Computed values

compound	symmetry	case	functional	remark	result
tin molybdenum sulfide SnMoS4	#156	-	vdW-DF	-	D(E) averaged from about 0.2 eV below to about 0.2 eV above EF 0.328 states/eV per atom
Ti-Co-Ni-Al compound TiCoNi2Al2	#38	uniaxial strain ε = -0.8% along [010]	DFT-r2SCAN	-	D(E) averaged from about 0.2 eV below to about 0.2 eV above EF 0.576 states/eV per atom; strain energy per atom 0.524 meV atom⁻¹; tension-positive uniaxial stress -1.737 GPa
Re-Cr compound Re2Cr	#164	-	DFT-r2SCAN	-	D(E) averaged from about 0.2 eV below to about 0.2 eV above EF 0.946 states/eV per atom; mean carrier speed at the Fermi energy 4.580 10⁵ m/s
copper oxide CuO	#131	biaxially strained by +0.5% in the (001) plane	revPBE	-	D(E) averaged from about 0.2 eV below to about 0.2 eV above EF 0.567 states/eV per atom; mean carrier speed at the Fermi energy 2.909 10⁵ m/s; strain energy per atom 0.216 meV atom⁻¹; mean in-plane stress σ∥ (positive = tensile) 0.887 GPa
B1 CdSe	-	-	WC	doubtful	D(E) averaged from about 0.2 eV below to about 0.2 eV above EF 0.162 states/eV per atom
Au-Cu-Ni-Sn compound Au3CuNi2Sn2	#38	uniaxial strain ε = -1.2% along [100]	DFT-PBEsol	-	D(E) averaged from about 0.2 eV below to about 0.2 eV above EF 0.475 states/eV per atom; strain energy per atom 0.538 meV atom⁻¹; tension-positive uniaxial stress -0.957 GPa
manganese nitride Mn4N	#215	-	DFT (LDA)	-	D(E) averaged from about 0.2 eV below to about 0.2 eV above EF 1.261 states/eV per atom
Mn3BN3	#123	-	DFT-PBE	-	D(E) averaged from about 0.2 eV below to about 0.2 eV above EF 0.642 states/eV per atom; spin polarization near the Fermi level -13.84 %; largest local spin magnetic moment μ_spin 2.768 μ_B
Ta3NbC4	Pmmm	+0.75% uniaxial strain along [001]	DFT-PBE	doubtful: the k-mesh, or the interpolation on it, may be too coarse	D(E) averaged from about 0.2 eV below to about 0.2 eV above EF 0.317 states/eV per atom
Mn-Fe compound MnFe2	#164	-4.5% (0001) biaxial strain, out-of-plane dimension fixed	DFT-PBEsol	-	D(E) averaged from about 0.2 eV below to about 0.2 eV above EF 1.412 states/eV per atom; mean carrier speed at the Fermi energy 3.344 10⁵ m/s
PtNi3	Cmmm	+1.5% shear strain between [010] and [100]	DFT-PBE	-	D(E) averaged from about 0.2 eV below to about 0.2 eV above EF 1.587 states/eV per atom; spin polarization near the Fermi level -71.15 %; largest local spin magnetic moment μ_spin 0.820 μ_B; strain energy per atom 1.099 meV atom⁻¹; shear component of the stress tensor 1.911 GPa
ordered Ta0.5Nb0.5C	#59	constrained to the TaNbN2 lattice	DFT-PBE	-	D(E) averaged from about 0.2 eV below to about 0.2 eV above EF 0.316 states/eV per atom
nickel germanide Ni2Ge	#194	4.5 GPa	TPSS	-	D(E) averaged from about 0.2 eV below to about 0.2 eV above EF 0.590 states/eV per atom
alpha-Zr	-	under +2.25% shear between [0001] and [1-100]	DFT-PBEsol	-	D(E) averaged from about 0.2 eV below to about 0.2 eV above EF 1.016 states/eV per atom; mean carrier speed at the Fermi energy 3.302 10⁵ m/s; strain energy per atom 0.847 meV atom⁻¹; shear component of the stress tensor 0.523 GPa
copper oxide Cu2O	#225	-	DFT-r2SCAN	-	D(E) averaged from about 0.2 eV below to about 0.2 eV above EF 0.774 states/eV per atom; mean carrier speed at the Fermi energy 1.260 10⁵ m/s
Sr-Na-In compound SrNaIn2	#225	under uniaxial strain of -2.4% in the [110] direction, other dimensions fixed	DFT-PBE	-	D(E) averaged from about 0.2 eV below to about 0.2 eV above EF 0.517 states/eV per atom; mean carrier speed at the Fermi energy 7.907 10⁵ m/s; strain energy per atom 2.395 meV atom⁻¹; tension-positive uniaxial stress -1.132 GPa
AuCu3-type YIn3	-	-	DFT-PBEsol	-	D(E) averaged from about 0.2 eV below to about 0.2 eV above EF 0.443 states/eV per atom; mean carrier speed at the Fermi energy 7.184 10⁵ m/s
zinc-blende TaC	-	-	SCAN	-	D(E) averaged from about 0.2 eV below to about 0.2 eV above EF 0.318 states/eV per atom; mean carrier speed at the Fermi energy 7.623 10⁵ m/s
Na-Pb compound NaPb	#123	-	DFT-r2SCAN	-	D(E) averaged from about 0.2 eV below to about 0.2 eV above EF 0.440 states/eV per atom; mean carrier speed at the Fermi energy 10.66 10⁵ m/s; G_Hill 15.44 GPa; Young's modulus (Voigt–Reuss–Hill average) 39.21 GPa; elastic constant C11 56.94 GPa; elastic constant C12 17.70 GPa
Ti-Nb-Al compound TiNbAl2	#225	-	DFT-PBEsol	-	D(E) averaged from about 0.2 eV below to about 0.2 eV above EF 1.012 states/eV per atom; mean carrier speed at the Fermi energy 3.290 10⁵ m/s; direction-averaged Drude plasma frequency 4.604 eV; orientation-averaged ρλ product 9.312 10⁻¹⁶ Ω m²
manganese nickel germanide Mn3Ni3Ge2	#166	-	DFT-PBE	-	D(E) averaged from about 0.2 eV below to about 0.2 eV above EF 0.915 states/eV per atom; spin polarization near the Fermi level 12.45 %; largest local spin magnetic moment μ_spin 1.857 μ_B
hcp Ru	P63/mmc	-	vdW-DF-cx	-	D(E) averaged from about 0.2 eV below to about 0.2 eV above EF 0.773 states/eV per atom; mean carrier speed at the Fermi energy 6.989 10⁵ m/s
Au-Cu-In-Sn compound Au2CuInSn4	#10	under uniaxial strain of +2.25% in the [100] direction, other dimensions fixed	optB86b-vdW	-	D(E) averaged from about 0.2 eV below to about 0.2 eV above EF 0.440 states/eV per atom
Fe-Co-Pd-Ni compound FeCo3PdNi3	#115	uniaxial strain ε = -1.2% along [001]	DFT (LDA)	-	D(E) averaged from about 0.2 eV below to about 0.2 eV above EF 1.157 states/eV per atom; spin polarization near the Fermi level -64.03 %; largest local spin magnetic moment μ_spin 2.507 μ_B